[DFT-r2SCAN] La2AgCuO2S2 (P-4m2): S quadrupolar coupling constant CQ (absolute value) = 2.32 MHz, highest-frequency S NQR line = 1.22 MHz
[DFT-r2SCAN] SrCa2FeH8 (P-3m1): Ca quadrupolar coupling constant CQ (absolute value) = 0.118 MHz, highest-frequency Ca NQR line = 0.025 MHz, electric field gradient (EFG) Vzz at iron nuclei = 1.97 ×10²¹ V/m², Fe quadrupolar asymmetry parameter ηQ = 0.00
[DFT-r2SCAN] ScNiSn2 (Cmcm): Ni quadrupolar coupling constant CQ (absolute value) = 5.66 MHz, highest-frequency Ni NQR line = 2.83 MHz, electric field gradient (EFG) Vzz at tin nuclei = 15.8 ×10²¹ V/m², Sn quadrupolar asymmetry parameter ηQ = 0.57
[DFT-r2SCAN] SrCuSi2 (Pnma): Cu quadrupolar coupling constant CQ (absolute value) = 9.65 MHz, highest-frequency Cu NQR line = 5.18 MHz
[r2SCAN+rVV10] Sr6AsN2I3 (C2/m): N quadrupolar coupling constant CQ (absolute value) = 0.488 MHz, highest-frequency N NQR line = 0.376 MHz
[r2SCAN+rVV10] LiMgInBr6 (P-31c): Mg quadrupolar coupling constant CQ (absolute value) = 0.137 MHz, highest-frequency Mg NQR line = 0.041 MHz, electric field gradient (EFG) Vzz at indium nuclei = 0.38 ×10²¹ V/m², In quadrupolar asymmetry parameter ηQ = 0.00, In quadrupolar coupling constant CQ (absolute value) = 7.04 MHz, highest-frequency In NQR line = 1.17 MHz
[DFT-r2SCAN] Ba2HIO6 (Cm): H quadrupolar coupling constant CQ (absolute value) = 0.273 MHz, highest-frequency H NQR line = 0.207 MHz, electric field gradient (EFG) Vzz at iodine nuclei = 10.1 ×10²¹ V/m², I quadrupolar asymmetry parameter ηQ = 0.18, I quadrupolar coupling constant CQ (absolute value) = 167 MHz, highest-frequency I NQR line = 49.9 MHz
[r2SCAN+rVV10] Ba2CuZrS5 (Cmc21): Zr quadrupolar coupling constant CQ (absolute value) = 24.6 MHz, highest-frequency Zr NQR line = 7.01 MHz
[DFT-r2SCAN] KGdP2O7·2H2O (P21/c): Gd quadrupolar coupling constant CQ (absolute value) = 228 MHz, highest-frequency Gd NQR line = 116 MHz
[r2SCAN+rVV10] K3SbSe3S (R3c): Sb quadrupolar coupling constant CQ (absolute value) = 25.4 MHz, highest-frequency Sb NQR line = 7.61 MHz, electric field gradient (EFG) Vzz at selenium nuclei = 47.0 ×10²¹ V/m², Se quadrupolar asymmetry parameter ηQ = 0.03, electric field gradient (EFG) Vzz at sulfur nuclei = 20.1 ×10²¹ V/m², S quadrupolar asymmetry parameter ηQ = 0.00
[r2SCAN+rVV10] BaHfSeS2 (P4/mmm): Hf quadrupolar coupling constant CQ (absolute value) = 1029 MHz, highest-frequency Hf NQR line = 221 MHz, electric field gradient (EFG) Vzz at selenium nuclei = 4.82 ×10²¹ V/m², Se quadrupolar asymmetry parameter ηQ = 0.00, electric field gradient (EFG) Vzz at sulfur nuclei = -1.35 ×10²¹ V/m², S quadrupolar asymmetry parameter ηQ = 0.37
[DFT-r2SCAN] L10 TiGa (P4/mmm): Ga quadrupolar coupling constant CQ (absolute value) = 35.7 MHz, highest-frequency Ga NQR line = 17.9 MHz
[DFT-r2SCAN] Pd8Ga2Ge (C2/m): Ge quadrupolar coupling constant CQ (absolute value) = 8.17 MHz, highest-frequency Ge NQR line = 1.28 MHz
[DFT-r2SCAN] MnNi2RhN (P4/mmm): Ni quadrupolar coupling constant CQ (absolute value) = 9.28 MHz, highest-frequency Ni NQR line = 4.94 MHz, electric field gradient (EFG) Vzz at rhodium nuclei = -1.02 ×10²¹ V/m², Rh quadrupolar asymmetry parameter ηQ = 0.00, electric field gradient (EFG) Vzz at nitrogen nuclei = -2.17 ×10²¹ V/m², N quadrupolar asymmetry parameter ηQ = 0.00
[DFT-r2SCAN] ScZr2Fe (Pnma): Zr quadrupolar coupling constant CQ (absolute value) = 28.4 MHz, highest-frequency Zr NQR line = 8.06 MHz, electric field gradient (EFG) Vzz at iron nuclei = 4.18 ×10²¹ V/m², Fe quadrupolar asymmetry parameter ηQ = 0.96
[r2SCAN+rVV10] Sm2NBr2Cl (C2/m): Cl quadrupolar coupling constant CQ (absolute value) = 7.08 MHz, highest-frequency Cl NQR line = 3.55 MHz
[DFT-r2SCAN] K2NiF4-type Rb2MgF4 (I4/mmm): Mg quadrupolar coupling constant CQ (absolute value) = 3.76 MHz, highest-frequency Mg NQR line = 1.13 MHz
[DFT-r2SCAN] SrBiPtO6 (P312): Bi quadrupolar coupling constant CQ (absolute value) = 217 MHz, highest-frequency Bi NQR line = 36.1 MHz, electric field gradient (EFG) Vzz at oxygen nuclei = -10.6 ×10²¹ V/m², O quadrupolar asymmetry parameter ηQ = 0.77, O quadrupolar coupling constant CQ (absolute value) = 6.53 MHz, highest-frequency O NQR line = 1.79 MHz
[DFT-r2SCAN] Ba2Sr2Pt3 (C2/m): Sr quadrupolar coupling constant CQ (absolute value) = 17.9 MHz, highest-frequency Sr NQR line = 2.96 MHz
[r2SCAN+rVV10] BaZnOTe (P63mc): Zn quadrupolar coupling constant CQ (absolute value) = 21.5 MHz, highest-frequency Zn NQR line = 6.44 MHz, electric field gradient (EFG) Vzz at oxygen nuclei = 5.93 ×10²¹ V/m², O quadrupolar asymmetry parameter ηQ = 0.00, O quadrupolar coupling constant CQ (absolute value) = 3.67 MHz, highest-frequency O NQR line = 1.10 MHz
[DFT-r2SCAN] Sr(AsF6)F (P-1): As quadrupolar coupling constant CQ (absolute value) = 27.4 MHz, highest-frequency As NQR line = 13.7 MHz
[r2SCAN+rVV10] CsRbSiSeS2 (C2/m): Rb quadrupolar coupling constant CQ (absolute value) = 9.58 MHz, highest-frequency Rb NQR line = 5.10 MHz, electric field gradient (EFG) Vzz at silicon nuclei = -3.41 ×10²¹ V/m², Si quadrupolar asymmetry parameter ηQ = 0.74, electric field gradient (EFG) Vzz at selenium nuclei = 29.4 ×10²¹ V/m², Se quadrupolar asymmetry parameter ηQ = 0.13
[DFT-r2SCAN] VPd2Au6 (C2/m): Pd quadrupolar coupling constant CQ (absolute value) = 44.6 MHz, highest-frequency Pd NQR line = 13.3 MHz
[DFT-r2SCAN] PbGe(BO3)2 (R-3): O quadrupolar coupling constant CQ (absolute value) = 5.18 MHz, highest-frequency O NQR line = 1.37 MHz